Computed values

Calculations on the band of the C-H stretch of CH3 bonded to three Mo (the higher in wavenumber of 2 such; one mode per cell) at the reacting site after the step Pt(MeCp)Me3 → Pt(MeCp)Me2* + Me* on bare (110)-oriented Mo (slab model with a cell area of 1.1 nm²) with r²SCAN+rVV10 (remark: such values missed their lab check in r2SCAN+rVV10; other bonds also changed, which the equation doesn't show; the product may have lower forms) yield a harmonic wavenumber of 2952 cm-1, an anharmonic wavenumber (Morse estimate) of 2803 cm-1 and a harmonic wavenumber with D in place of H of 2169 cm-1.
With DFT (PBEsol), we obtain for the band of the O-H stretch of OH bonded to Hf (the 2nd highest in wavenumber of 3 such; one mode per cell) at the reacting site before the step Hf-O-H* + TiCl4 → Hf-O-TiCl3* + HCl (earlier: HfCl4 binds at O-H and loses Cl as HCl, then H2O replaces the grafted group's Cl with OH, releasing HCl (three times)) on α-cristobalite SiO2(101) slab bearing 4.9 single silanols (≡Si-OH) per square nanometer of surface (slab model with a cell area of 1.6 nm²) (remark: such values missed their lab check in r2SCAN+rVV10) a harmonic wavenumber of 3752 cm-1.
Calculations on the band of the Si-N stretch of NH bonded to Hf and Si (one mode per cell) at the reacting site after the step N-H* + Hf(NEtMe)4 → N-Hf(NEtMe)3* + HNEtMe on (0001)-oriented β-Si3N4 with 6.0 NH2 and 6.0 NH surface species per nm² (slab model with a cell area of 1.5 nm²) with rev-vdW-DF2 (remark: such values missed their lab check in r2SCAN+rVV10; the product may have lower forms) yield a harmonic wavenumber of 861 cm-1.
Calculations on the band of the Si-H stretch of SiH3 bonded to Si (one mode per cell) at the reacting site after the step Si2H6(g) → Si2H5* + H* (at two neighbouring top atoms (bare Si and bare Si)) on otherwise H-passivated (111) surface of Si (slab model with a cell area of 1.2 nm²) with r²SCAN+rVV10 (remark: the product may have lower forms) yield a harmonic wavenumber of 2216 cm-1, an anharmonic wavenumber (Morse estimate) of 2140 cm-1 and a harmonic wavenumber with D in place of H of 1598 cm-1.
Calculations on the band of the Si-H stretch of SiH2 bonded to two O (the higher in wavenumber of 2 such; one mode per cell) at the reacting site after the step O-H* + O-SiH2(NHtBu)* → (O)2SiH2* + tBuNH2 (earlier: SiH2(NHtBu)2 binds at O-H and loses NHtBu as tBuNH2) on OH-terminated amorphous InGaZnO4 (6.9 OH nm⁻²) (slab model with a cell area of 1.2 nm²) with r²SCAN+rVV10 (remark: such values missed their lab check in r2SCAN+rVV10; one small patch, and a learned potential made the glass; the product may have lower forms) yield a harmonic wavenumber of 2213 cm-1, an anharmonic wavenumber (Morse estimate) of 2135 cm-1 and a harmonic wavenumber with D in place of H of 1591 cm-1.
With rev-vdW-DF2, we obtain for the band of the symmetric C-H stretch of CH3 bonded to Pt (3 modes per cell) at the reacting site after the step Pt(MeCp)Me3 → C9H15Pt* + H* (Pt(MeCp)Me3 dissociates at a C-H bond of the ring's methyl) on O/Ru(0001) at θ = 1/4 ML, hcp hollow sites, (2×2) (slab model with a cell area of 1.0 nm²) (remark: such values missed their lab check in r2SCAN+rVV10; the product may have lower forms) a harmonic wavenumber (intensity-weighted mean) of 2937 cm-1.
With DFT (PBEsol), we obtain for the band of the wag of SiH2 bonded to C and Ge (mixed with the rock of CH3 bonded to Si; Si-C stretch of CH3 bonded to Si; one mode per cell) at the reacting site after the step SiH3CH3(g) → SiH2CH3* + H* (at the two atoms of one dimer (bare Ge and bare Ge)) on (2×1) reconstruction of clean Ge(001) (slab model with a cell area of 2.6 nm²) (remark: the product may have lower forms) a harmonic wavenumber of 631 cm-1.
Calculations on a carbon-for-aluminum substitution next to a carbon-for-aluminum substitution in sapphire (Al2O3) (charge +4, Ci symmetry, local vibrational mode: the 2nd highest of 6, shared by the defect's C and C) with RPBE at r²SCAN's lattice (remark: its lab check passed, but had no case like this) yield a harmonic wavenumber of 1467 cm-1.
With r²SCAN+rVV10, we obtain for the band of the O-H stretch of weakly hydrogen-bonded OH bonded to two Hf (the lower in wavenumber of 2 such; one mode per cell) at the reacting site before the step O-H* + O-HfCl3* → (O)2HfCl2* + HCl (earlier: HfCl4 binds at O-H and loses Cl as HCl) on OH-terminated amorphous HfO2 (6.7 OH nm⁻²) (slab model with a cell area of 1.2 nm²) (remark: such values missed their lab check in r2SCAN+rVV10; one small patch, and a learned potential made the glass) a harmonic wavenumber of 3674 cm-1 and a harmonic wavenumber with D in place of H of 2676 cm-1.
Calculations on a nitrogen interstitial in beta-SiC (3C polytype, charge 0, C2v symmetry, local vibrational mode: the 3rd highest of 4) with RPBE at r²SCAN's lattice yield a harmonic wavenumber of 1016 cm-1.